Simulation summary

amorphous InZnO_x (In/Zn = 5/1), Zn atom (bonded to 5 O; to 4 O without the defect; 2.25 Å from the defect) at an O vacancy (charge +2; the missing O was bonded to 2 In and 1 Zn; nearest metals Zn at 2.3 Å, In at 2.3 Å, In at 2.5 Å, Zn at 3.0 Å and Zn at 3.1 Å) by r2SCAN (remark: not checked against measurements; a learned potential made the glass; without the cell's charged background, about 0.2 eV higher per unit of positive charge; with the core hole its sign may differ) -> initial-state Zn 1s binding-energy shift (relative to its element's mean in the defect-free film) 0.49 eV, initial-state Zn 1s binding-energy shift (relative to the same atom without the defect) 0.45 eV
Si-O bond-breaking step in the wet etch of Si(CH3)2(OH)-OSi(OH)3 (cluster model of an organosilicate low-k dielectric) by aqueous OH⁻ with N(CH3)4⁺, extra explicit H2O: 3, etchant: 1 mol/L, preassociated, mechanism: associative by LC-ωPBE-D3(BJ)/SMD//B3LYP-D4 (remark: this method missed its lab check) -> Gibbs energy barrier at 25 °C (largest rise from the reactants or any minimum reached first) 89.8 kJ/mol, log10 of the Eyring rate per bond in s⁻¹ (25 °C, 1 mol/L of preassociated etchant) -2.9
bare Si(111), with adatoms and rest atoms (2×2), surface Si atom (bonded to 2 Si, and to O of the adsorbate; 0.3 Å above the adsorbate-free surface's top heavy atom) beside reacted MoO2Cl2 (split into ClMoO2 (on Si) and Cl (on Si)), coverage 0.65 per nm² by r²SCAN on r²SCAN+rVV10 geometries (remark: the real surface's full reconstruction is left out; other products may be lower) -> Bader charge of Si (ground state) 0.86 e
hexagonal lanthanum oxide (space group P-3m1, #164), Ge atom occupying a La lattice site paired with a Ge atom occupying a La lattice site (GeLa–GeLa), -1 charge state, S = 1/2, symmetry close to C1 by HSE06 (remark: this charge is never the stable one) -> net spin on all the Ge atoms 0.51 electrons, net spin on all the La atoms 0.04 electrons, net spin on all the O atoms 0.45 electrons
silicon at the Σ7 (321)[-111] symmetric tilt grain boundary in body-centered cubic tungsten, solute on the W site 2.1 Å away from the interface plane, boundary area of 0.94 nm² per solute atom by r2SCAN (remark: this method missed its lab check) -> segregation energy from a substitutional site in bulk W (negative if bound) -0.42 eV
zb-Zn0.67Mg0.33O:Sc with Sc on 12.5% of cation sites and compensating cation vacancies on 6.25%, cell and ions relaxed to zero stress, single Zn23Mg16Sc6O48 SQS cell by PBEsol (remark: not checked against measurements) -> energy relative to the wurtzite phase 16.0 meV per formula unit
free-standing (110) film of 10 cation layers cut from zinc blende (F-43m) GaN, 2×2 slab supercell, top and bottom each binding 6 H2O per 57 Å² cell, (hkl) in the 4.5 × 4.5 × 4.5 Å setting by one-shot HSE06 on r²SCAN+rVV10 orbitals and geometries (remark: not checked against measurements; some molecules are loosely bound and turn easily; sensitive to the arrangement of H; the k-mesh can miss a band edge) -> ionisation energy (mean of both faces) 5.79 eV, electron affinity (mean of both faces) 2.55 eV, computed band gap (counting any surface states) 3.23 eV
a single W adatom on Cu(111) with Au in a quarter of its top layer by r²SCAN+rVV10 (remark: the added element's arrangement is assumed) -> distance to the nearest Cu atom (at the easiest hop's saddle) 2.34 Å, height above the clean surface's outermost atom (at the easiest hop's saddle) 1.71 Å, Bader charge (at the easiest hop's saddle) 0.47 e, magnitude of its Hirshfeld spin moment (at the easiest hop's saddle) 3.64 μB
HfZrO4 (space group Pc), La on Hf's site next to Si on Hf's site, polar orthorhombic phase, Hf and Zr in alternate (001) planes, charge 0, spin 1/2, about C1 symmetry, nucleus: La with 8 O at 2.32 to 2.91 Å, part of the defect, 4.56 Å from the atom with the most spin by HSE06 (remark: a lower, rearranged state exists; the isotropic part lacks core polarization) -> principal ¹³⁹La hyperfine value (smallest in size) 19.6 MHz, principal ¹³⁹La hyperfine value (middle in size) 19.7 MHz, principal ¹³⁹La hyperfine value (largest in size) 46.1 MHz
β-Si3N4(0001) with 6.0 NH2 and 6.0 NH per nm², band of the C-C stretch of CH3 bonded to C (mixed with the wag of CH2 bonded to C and Si; one mode per cell) at the reacting site after the step N-H* + Si(nPr)(OMe)3 → N-Si(nPr)(OMe)2* + MeOH, 1.5 nm² cell by r²SCAN+rVV10 (remark: the product may have lower forms) -> mean length of the stretching bonds 1.524 Å, Cartesian force constant between the bond's two atoms (along the bond) 18.3 eV/Å², share of the named motion in the band 63 %
fluorinated (-111) facet of m-HfO2 (θ_F = 18.3 nm⁻²), surface Hf atom (bonded to 4 F and 4 O; 2.2 Å below the adsorbate-free surface's top heavy atom) beside reacted AlHMe2 (split into CH3Al (on F) and CH4 (with no bond to the surface)), θ = 0.76 nm⁻² by r²SCAN on r²SCAN+rVV10 geometries (remark: the surface is metastable, as it has a lower form; other products may be lower) -> Bader charge of Hf (ground state) 2.74 e
the reaction Ti(CH3)Cl3* → Ti(CH3)Cl2* + Cl* on Si-terminated C54-TiSi2(111) precovered with 8.8 Si per nm², 1.36 nm² cell by RPBE//rev-vdW-DF2 (remark: the reactant is unbound in this method, so this means little) -> activation barrier from the adsorbed reactant 0.39 eV
single Ni adatom at a type-A step edge (square microfacet) of Pd(111) by transition-state theory on RPBE with PBEsol's prefactor (remark: the same calculation in r2SCAN+rVV10 missed its lab check on barriers; the slab's magnetism may be an artefact; the prefactor is assumed, and may be tenfold off) -> rate per path of descending the step by exchange (25 °C) 8.9e+07 s⁻¹, rate per path of descending the step by exchange (100 °C) 7.1e+08 s⁻¹, rate per path of descending the step by exchange (250 °C) 7.6e+09 s⁻¹, rate per path of descending the step by exchange (400 °C) 2.8e+10 s⁻¹
a single Co adatom on Ta(110) with Ir in a quarter of its top layer by transition-state theory on r²SCAN+rVV10 (remark: not checked against measurements; the added element's arrangement is assumed) -> rate per path of hopping in the easiest direction (25 °C) 0.019 s⁻¹, rate per path of hopping in the easiest direction (100 °C) 15 s⁻¹, rate per path of hopping in the easiest direction (250 °C) 30000 s⁻¹, rate per path of hopping in the easiest direction (400 °C) 2e+06 s⁻¹
corundum (alumina), Si interstitial (Si_i), +2 charge state, excluding phonon scattering by free carriers, isotropic average by HSE06 (partly with r²SCAN force constants) + T-matrix and Boltzmann transport (remark: the same calculation in r2SCAN missed its lab check on dopants that give free carriers; the defect's scattering is probably a little low) -> threshold defect concentration (lowering the lattice thermal conductivity at 300 K by 10%) 1.6e+19 cm⁻³, threshold defect concentration (lowering the lattice thermal conductivity at 300 K by 50%) 2.4e+20 cm⁻³
Zn2SnO4 (P4122) with Al on 6.25% of the Zn sites (1.5×10²¹ cm⁻³), periodic array of neutral dopants, site beside 6 O, at the undoped r2SCAN lattice, site symmetry 2, no spin-orbit coupling by TASK on r²SCAN geometries (remark: not checked against measurements) -> Fermi level above the conduction band edge (undoped host with as many electrons in rigid bands) 1.286 eV, density of states at the Fermi level (undoped host with as many electrons in rigid bands) 2.3e+21 per eV per cm³